Computed values

HSE06 predicts that P on N's site next to interstitial H in wurtzite GaN [P63mc] (in its lowest form at each charge) (remark: not checked against measurements) has a lowest eigenvalue of the elastic dipole tensor in charge state +1, with the Fermi level at the VBM (positive for lattice expansion) of 20.5 eV, a second-largest principal value of the elastic dipole tensor P_ij at q = +1 with the Fermi level at the valence band edge (positive sign for expansion) of 25.4 eV and a highest principal component of the elastic dipole tensor, P_max (charge state +1, Fermi level at the valence band maximum, positive for expansion of the host) of 30.8 eV.
scalar-relativistic ωB97M-V gives a pair of neutral Se and Ru atoms in vacuum (lowest electronic state found, classical scattering by the repulsive part of the potential, by centre-of-mass energy) (remark: not checked against measurements) a MTCS at 100 eV of 4.45 Å², a MTCS at 300 eV of 2.89 Å², a MTCS at 1000 eV of 1.57 Å² and a MTCS at 3000 eV of 0.830 Å².
r²SCAN predicts that Cl impurity at the bcc-Mo Σ13(431)[1̄11] STGB (substituting for Mo 1.7 Å from the boundary plane, one solute atom per 1.01 nm²) (remark: this method missed its lab check) has a dopant or impurity segregation energy, bulk Mo substitutional site as zero (negative if trapped) of -1.57 eV.
PBEsol ΔSCF on r2SCAN geometries predicts that a nearest-neighbor Zn_{Si}–As_{Si} pair in Si-I (charge -1, atom: As with 3 Si at 2.39 Å and 1 Zn at 2.46 Å, part of the defect) (remark: such values missed their lab check; one k-point can split like atoms by about 0.3 eV) has an As 3d binding energy minus that of arsenic substituting for silicon in charge state +1 of -1.09 eV.
HSE06//r2SCAN+rVV10 predicts that the removal of one surface atom as SiF(g) on 4H-SiC(0001) with 12.2 F atoms/nm² in place of OH in an initial monolayer of one OH per surface Si (0.98 nm² cell) (remark: not checked against measurements; a rebuilt layer, which a real surface needn't reach; an upper bound; on the hexagonally stacked one of this polytype's two terraces; the starting surface has a lower form) has a lowest removal energy found among the sites, with any ligands supplied by the surface of 9.46 eV.
r2SCAN+rVV10 predicts that a surface Hf atom (bonded to 5 O, and to 2 F of the adsorbate; 1.3 Å below the adsorbate-free surface's top heavy atom) beside reacted ClF3 (split into ClF (on O) and 2 × F (on Hf)) on clean monoclinic HfO₂(1̄11) surface (coverage 0.76 per nm²) (remark: other products may be lower) has a Hf-O bond length (min) of 2.00 Å, a max. Hf-O bond distance of 2.23 Å, a closest Hf–F contact distance to the adsorbate of 1.99 Å and a distance from Hf to its farthest bonded F neighbour in the adsorbate of 2.43 Å.
harmonic transition-state theory on RPBE//rev-vdW-DF2 gives the reaction O2* → 2 O* on Al-terminated RuAl(100) precovered with 16.7 O per nm² (1.07 nm² cell) (remark: the surface itself rearranges; the layer rearranges into a lower form than its reference; the layer has a lower arrangement that the search missed; the barrier may be too high, as the path starts above the reactants' lowest state; counts from the reactant's rearranged layer; the top may be too high, as its layer is in a higher form than the reactant's; no saddle was found on the path) a log10 of the reverse rate coefficient in s⁻¹ per surface site at 300 °C, for unit coverages of the reacting species of -63.1.
r²SCAN gives Ti on B's site in cubic BAs [F-43m] (neutral, 1 unpaired electron, Ti relaxed off the site, like an interstitial beside a vacancy) (remark: rough, as its electronic state depends on the k-points) an off-centre shift of titanium relative to the lattice site of 1.94 Å.